With PBE0-D3(BJ), we obtain for gaseous [PbCl2]2 a shortest Pb-Cl distance (centre to ligand) of 2.469 Å, a longest Pb-Cl distance (centre to ligand) of 2.728 Å, an intrinsic atomic orbital charge on the central Pb of 0.83 e, a Bader charge on the central Pb of 1.23 e and a distance between the two central atoms of 3.712 Å.